* GeSe2 (I-42d), Bi substituting for Se, 1 in 32: r²SCAN total magnetization of the cell 1 μB, largest on-site spin moment 0.352 μB
* LiC2HO2(010) surface (P-1), 4.7 Å thick: r2SCAN+rVV10 (remark: doubtful: it includes the strain energy of another functional's geometry) surface energy γ 0.40 J/m2
* In2Ga2N3As(010) surface (Cm), 3.4 Å thick: PBEsol avg. NN distance rNN 1.960 angstrom, extent of the slab's atomic coordinates along the surface normal 3.248 angstrom, minimum distance between any two atoms 1.834 angstrom
* Ca2NI (P63/mmc), La-on-Ca substitution (La(Ca)), 1 of 16 replaced: DD-r2SCANH (remark: doubtful) total magnetization of the cell 0.500 μB, largest on-site spin moment 0.032 μB
* NbW3Se5Te3 (P1), Br substituting for Se (site 5 of 5), 1 in 10: rev-vdW-DF2 DOS near EF (about ±0.4 eV) 0.364 states/eV per atom
* In3NP2 (P3m1), neutral missing N atom (v(N)) (site 2 of 2), 36-site supercell: mBEEF total magnetization of the cell 1 μB, largest on-site spin moment 0.096 μB
* Zr2TaMoC4 (P1), Nb-on-Ta substitution (Nb(Ta)), 1 of 4 replaced: MS0 (remark: doubtful: the cells may differ in a second way, such as a distortion that only some of them made, so their differences needn't come from the stated change) DOS near EF (about ±0.4 eV) 0.320 states/eV per atom
* Li2IrCl6 (R-3), S-on-Cl substitution (S(Cl)), doped with 4.17% sulfur: r²SCAN (remark: doubtful) DOS near EF (about ±0.4 eV) 0.365 states/eV per atom, near-EF spin polarization -51.75 %, total magnetization of the cell 1 μB, largest on-site spin moment 0.650 μB
* CaInBr3, (010)-oriented film, approx. thickness 14 Å, Li instead of the outermost In: LDA ionisation energy 6.25 eV
* Sr3VN3 (Cmcm), neutral N self-interstitial (N(i)), 28-site supercell: BLYP total magnetization of the cell 0.999 μB
* ZrMoSi(010) surface (Pnma), 7.0 Å thick: mBEEF (remark: doubtful: it includes the strain energy of another functional's geometry) surface energy γ 2.47 J/m2
* FeCo7 (P-6m2): PET-OMat-S (machine-learned potential) elastic constant C44 72.75 GPa, Poisson's ratio (Hill) 0.231, speed of sound (longitudinal, polycrystalline) 5.156 km/s, S-wave velocity of the polycrystalline material 3.050 km/s, Debye characteristic temperature from elastic data 455.3 K
* Y5Te, (110)-oriented film, ca. 13 Å thick: v2-sregTM calculated VBM–CBM gap 0.00 eV
* Ag2CuAl2 (R3m): PBEsol DOS near EF (about ±0.4 eV) 0.294 states/eV per atom
* NbSe2IBr (P-1), 2D sheet, 2-layer stack: HSE12s calculated smallest direct gap 1.936 eV
* MgNiF5 (C2/c), neutral Mg self-interstitial (Mg(i)), 28-site supercell: CAM-B3LYP (remark: not the ground state; doubtful) calculated maximum gap around the Fermi energy 3.248 eV